Simulation summary

SevenNet-0 (machine-learned potential) run on tetragonal B2 Cr1 Ir5 Sc2 in P4/mbm, substitutional vanadium impurity at the Cr site, 1 of 4 replaced finished: ΔE_sub = -0.58 eV
HSE06 run on α-KB3H8, substitutional Ga impurity at the B site (Ga_B) (4-fold site), 1 of 12 replaced finished: ΔE_sub = 0.96 eV
r2SCAN+rVV10 run on rhombohedral Bi1 In1 Mn2 O6 in R3, substitutional Sb impurity at the Bi site (Sb_Bi), 1 of 4 replaced finished: ΔE_sub = 0.67 eV
HSE06 run on orthorhombic As2 Bi1 Sr5 in Fmmm, substitutional Si impurity at the As site (Si_As), 1 of 8 replaced finished: ΔE_sub = 2.32 eV
BEEF-vdW run on Mn5Si3-type Y5Si3, substitutional Pd impurity at the Y site (Pd_Y) (15-fold site), 1 of 20 replaced (remark: doubtful: it includes the strain energy of another functional's geometry) finished: ΔE_sub = 1.23 eV
MS0 run on rhombohedral Ba1 Ca2 In2 Mg2 in R-3m, substitutional Ge impurity at the In site (Ge_In), 1 of 8 replaced (remark: doubtful: it includes the strain energy of another functional's geometry) finished: ΔE_sub = -0.25 eV
r²SCAN run on monoclinic Hg2 Mo2 O7 in P2/c, substitutional vanadium impurity at the Mo site, 1 of 8 replaced (remark: doubtful: the cells may differ in a second way, such as a distortion that only some of them made, so their differences needn't come from the stated change) finished: ΔE_sub = 0.77 eV
PBEsol run on CaF2-type PtAl2, substitutional Pd impurity at the Al site (Pd_Al), 1 of 16 replaced (remark: doubtful) finished: ΔE_sub = 1.05 eV
PET-OMat-S (machine-learned potential) run on cubic W1 Zn6 in Fm-3m, substitutional Ta impurity at the W site (Ta_W), 1 of 4 replaced finished: ΔE_sub = 0.10 eV
optB88-vdW run on monoclinic Ge7 Sn5 in P2, substitutional Si impurity at the Ge site (Si_Ge) (site 4 of 4), 1 of 14 replaced (remark: doubtful: it includes the strain energy of another functional's geometry) finished: ΔE_sub = 0.21 eV
r2SCAN+D3(BJ)-ATM run on tetragonal Ag1 Ga1 Sc2 in P4/mmm, substitutional Sn impurity at the Ga site (Sn_Ga), 1 of 8 replaced finished: ΔE_sub = 0.17 eV
PBEsol run on monoclinic As3 Ga2 In2 P1 in C2, substitutional Ge impurity at the As site (Ge_As) (site 1 of 2), 1 of 12 replaced finished: ΔE_sub = 1.15 eV
HSE06 run on Ti3AuN in Cmcm, C substituting for N, 1 in 6 (remark: doubtful: it includes the strain energy of another functional's geometry) finished: ΔE_sub = 1.75 eV
r2SCAN+rVV10 run on FeBi2HfO6 in P21/c, Pb substituting for Bi, 1 in 8 (remark: doubtful: it includes the strain energy of another functional's geometry) finished: ΔE_sub = -0.80 eV
LDA run on L12 TaRh3, substitutional Na impurity at the Ta site (Na_Ta), 1 of 8 replaced (remark: doubtful: it includes the strain energy of another functional's geometry) finished: ΔE_sub = 3.81 eV
AM05 run on chalcopyrite MgSiAs2, substitutional Y impurity at the Mg site (Y_Mg), 1 of 16 replaced (remark: doubtful: it includes the strain energy of another functional's geometry) finished: ΔE_sub = 0.37 eV
MACE-MPA-0+D3(BJ) (machine-learned potential) run on columbite-type SnO2, substitutional As impurity at the O site (As_O), 1 of 16 replaced finished: ΔE_sub = 6.54 eV
r2SCAN+SOC run on ZrPdSi in Pnma, Ga substituting for Si, 1 in 8 finished: ΔE_sub = 0.81 eV
r²SCAN run on orthorhombic Bi1 Mg2 O6 V1 in Cmcm, substitutional Se impurity at the O site (Se_O) (4-fold site), 1 of 24 replaced finished: ΔE_sub = 4.17 eV
optPBE-vdW run on FeCo2Ga in Fm-3m, W substituting for Ga, 1 in 8 (remark: doubtful: it includes the strain energy of another functional's geometry) finished: ΔE_sub = 1.36 eV
SevenNet-l3i5 (machine-learned potential) run on orthorhombic Ba2 Br2 Cu3 O4 in Fmmm, substitutional Ga impurity at the Cu site (Ga_Cu) (site 1 of 2), 1 of 9 replaced finished: ΔE_sub = -2.27 eV
optB88-vdW run on triclinic Te8 Ti1 W1 Zr2 in P-1, substitutional Sc impurity at the Zr site (Sc_Zr), 1 of 6 replaced (remark: doubtful: it includes the strain energy of another functional's geometry) finished: ΔE_sub = -0.51 eV
PBEsol run on monoclinic Ca3 Ga9 Zn2 in C2/m, substitutional Hg impurity at the Ga site (Hg_Ga) (12-fold site), 1 of 18 replaced finished: ΔE_sub = -0.02 eV
PET-OMat-S (machine-learned potential) run on tetragonal Ge1 Hf2 in I4/mcm, substitutional Pt impurity at the Ge site (Pt_Ge), 1 of 8 replaced finished: ΔE_sub = -0.01 eV
HSE06 run on orthorhombic H2 I1 Rb1 Se1 in Pmma, substitutional Na impurity at the Rb site (Na_Rb), 1 of 8 replaced finished: ΔE_sub = 0.68 eV
r²SCAN run on B1 InAs, substitutional Nb impurity at the In site (Nb_In), 1 of 16 replaced (remark: doubtful) finished: ΔE_sub = -0.33 eV
r2SCAN+rVV10 run on monoclinic Be1 P2 in C2/c, substitutional Cl impurity at the P site (Cl_P) (site 1 of 5), 1 of 48 replaced (remark: doubtful: it includes the strain energy of another functional's geometry) finished: ΔE_sub = 1.36 eV
r²SCAN run on orthorhombic Al4 Au3 Ca2 Mg1 in C222, substitutional In impurity at the Al site (In_Al) (site 1 of 3), 1 of 12 replaced finished: ΔE_sub = 0.45 eV
r²SCAN run on sulvanite-type Cu3VTe4, substitutional Ti impurity at the vanadium site (Ti_V), 1 of 4 replaced finished: ΔE_sub = -0.82 eV
r2SCAN+D3(BJ)-ATM+SOC run on A15 Nb3Sn in Pm-3n, Mo substituting for Nb, 1 in 24 finished: ΔE_sub = 0.16 eV
LDA run on monoclinic C1 Cl8 Sc5 in C2/m, substitutional I impurity at the Cl site (I_Cl) (site 2 of 4), 1 of 16 replaced (remark: doubtful: it includes the strain energy of another functional's geometry) finished: ΔE_sub = 1.43 eV
PET-OMat-S (machine-learned potential) run on In3GaAs2Sb2 in Pmm2, Al substituting for In (site 2 of 2), 1 in 12 finished: ΔE_sub = -0.22 eV